Simulation summary

| compound | case | theory | remark | result |
|---|---|---|---|---|
| nitrogen substituting for oxygen near the interface of amorphous SiO2 on amorphous InGaZnO4 | 6.5 Å into the amorphous InGaZnO4 from interface 1, at a site bonded to 1 Ga + 1 In + 1 Zn | hybrid DFT (HSE06) | one site in one model; includes a wider rearrangement of the stack; a lower state of another sort isn't counted; not converged with the cell's size; an unsure charge correction; this method missed its lab check | transition level above valence band of amorphous InGaZnO4 (+5/+4) 1.61 eV; transition level below conduction band of amorphous InGaZnO4 (+5/+4) 1.02 eV; transition level above valence band of amorphous SiO2 (+5/+4) 1.96 eV; transition level below conduction band of amorphous SiO2 (+5/+4) 5.51 eV |
| near-interface oxygen vacancy in the a-HfO2/a-InGaZnO4 stack with 2 Al substituted for 2 Hf next to the vacancy | 5.7 Å into the amorphous HfO2 from interface 1 | HISS | one site in one model; a metastable level in HSE06; the defect moves or rebonds away from this site; includes a wider rearrangement of the stack; involves a charge at which the stack's own anions bond to each other; the same calculation in HSE06 missed its lab check | transition level above valence band of amorphous InGaZnO4 (+3/+2) 2.44 eV |
| nitrogen substituting for oxygen near the interface of amorphous Al2O3 on amorphous InGaZnO4 | 6.6 Å into the amorphous InGaZnO4 from interface 2, at a site bonded to 2 Ga + 1 In + 1 Zn | HISS | one site in one model; includes a wider rearrangement of the stack; not converged with the cell's size; an unsure charge correction; the same calculation in HSE06 missed its lab check | transition level above valence band of amorphous InGaZnO4 (+5/-1) 2.51 eV |